crystal & system & functional & remark & energy with respect to the bulk monoclinic (P21/c) phase and isolated H$_2$O at 0 K [meV per cation] \\
\hline
a free-standing (110) film of 8 cation layers cut from monoclinic (P21/c) HfO2 & with 1 H2O taken up on each face per 38 Å² cell & one-shot HSE06 on r²SCAN+rVV10 orbitals and geometries & not checked against measurements & 218.8 \\
free-standing (010) slab of nonpolar orthorhombic (Pbcn) Hf$_{0.5}$Zr$_{0.5}$O$_2$ with 6 cation layers & indexed on a 4.9 × 5.7 × 5.2 Å cell, Hf and Zr in alternate planes, with 1 H2O taken up on each face per 26 Å² cell & LDA on r²SCAN+rVV10 geometries & not checked against measurements; it may have no barrier to the lower form; only metastable & 335.8 \\